Computed values

Task: estimate the r2SCAN+rVV10 result for RhPd5 (P4/mmm).
Answer: volume 14.6 Å³/atom

Q: What does r²SCAN give for the (001) surface of Pt3Ge2 (Pnma)?
A: The work function is 4.77 eV.

Q: What does r²SCAN give for the (11-1) surface of GaRuO4 (P21/c)?
A: The surface energy is 1.01 J/m2.

Q: What does r²SCAN give for Ag16CuCd8Si7O32 (P1) (remark: the magnetic order is undecided)?
A: The magnetic moment is 0.02 μB/atom.

Q: What does r²SCAN give for Na2CdSnS4 (I-4)?
A: The calculated band gap is 2.45 eV.

Q: What does r²SCAN give for the (10-2) surface of Bi3RuNb12O36 (P1)?
A: The surface energy is 0.66 J/m2.

Q: What does r2SCAN with spin-orbit coupling give for Pb3TiO5 (P2_1)?
A: The spin splitting at the valence edge in r2SCAN is 8 meV, the linear coefficient of the valence edge's spin splitting in r2SCAN is 0.17 eV Å, the share of Rashba's pattern in the valence edge's spins in r2SCAN is 18 %, the share of the valence edge's spins on one axis in r2SCAN is 100 % and the overall share of the valence edge's spins on one axis in r2SCAN is 100 %.

Task: estimate the r2SCAN+rVV10 result for the (110) surface plane of Na3NbO4 (C2/m).
Answer: surface energy 0.94 J/m2

Q: What does derived from HSE06, and from the study of a defect (r2SCAN, against HSE06's band edges, with one trapped carrier's self-interaction removed) give for Ca on La's site in La3YO6 (R-3)?
A: The distance of the dopant's acceptor level from the nearer band edge is 0.88 eV.

Q: What does BEEF-vdW give for C15 YFe2 (Fd-3m)?
A: The formation energy is -0.08 eV/atom.

Task: estimate the r²SCAN result for YNiCu (Cmcm).
Answer: adsorption energy of H by r2SCAN -0.797 eV and adsorption energy of H less that of CO by r2SCAN 1.23 eV

Q: What does r²SCAN give for TiW8 (I4/mmm)?
A: The density is 17.70 g/cm³, the energy above competing phases is 0 meV/atom, the cohesive energy is 7.68 eV/atom and the states at Fermi level is 0.30 per eV per atom.

Task: estimate the r2SCAN+rVV10 result for Zr4O5N2 (I4cm) (no spin).
Answer: calculated least direct gap 3.06 eV

Q: What does r2SCAN+rVV10 give for the (11-20) surface plane of KSnAs (P6_3mc)?
A: The surface energy is 0.62 J/m2.

Task: estimate the r2SCAN+rVV10 result for Li3LaAs2 (P-3m1).
Answer: shear modulus 43 GPa and Young's modulus 103 GPa

Task: estimate the r²SCAN result for Zn8CrTa15N32 (P1).
Answer: calculated band gap 1.07 eV